First-principles data

We ran r2SCAN+rVV10 on the (210) facet of MoSi2Th (space group Pnma) and found that its work function is 3.88 eV.

We ran DFT-r2SCAN on the (10-10) facet of C14 Ni3SiW2 and found that its work function is 4.93 eV.